First-principles data

Cu3Sr2O5 (Cmmm), element: Cu | PBEsol+U+V (U and V by linear response) | PBEsol+U+V max. site moment 0.63 μ_B
TiMn2O4 (P4_322), element: Mn | PBEsol+U+V (U and V by linear response) | PBEsol+U+V max. site moment 4.20 μ_B
TiGdO3 (Pnma), element: Ti | PBEsol+U+V (U and V by linear response) | PBEsol+U+V max. site moment 6.77 μ_B
Al4V2O9 (P-3c1), element: V | PBEsol+U+V (U and V by linear response) | PBEsol+U+V max. site moment 1.54 μ_B
Ni4MgO8 (R-3m), element: Ni | PBEsol+U+V (U and V by linear response) | PBEsol+U+V max. site moment 1.69 μ_B
maricite-type VMnAgO4, element: Mn | PBEsol+U+V (U and V by linear response) | PBEsol+U+V max. site moment 4.18 μ_B
VZnO3 (C2/c), element: V | PBEsol+U+V (U and V by linear response) | PBEsol+U+V max. site moment 0.81 μ_B
V4CaO8 (C2/m), element: V | PBEsol+U+V (U and V by linear response) | PBEsol+U+V max. site moment 1.51 μ_B
spinel CoCr2O4 (Fd-3m), element: Co | PBEsol+U+V (U and V by linear response) | PBEsol+U+V max. site moment 2.51 μ_B
Sc7V9O24 (P1), element: V | PBEsol+U+V (U and V by linear response) | PBEsol+U+V max. site moment 1.58 μ_B
Li4Ni3Mn3W2O16 (Cm), element: Mn | PBEsol+U+V (U and V by linear response) | PBEsol+U+V max. site moment 3.34 μ_B
NiV2O6 (P-1), element: Ni | PBEsol+U+V (U and V by linear response) | PBEsol+U+V max. site moment 1.71 μ_B
Cr3FeMn2O8 (R-3m), element: Cr | PBEsol+U+V (U and V by linear response) | PBEsol+U+V max. site moment 4.03 μ_B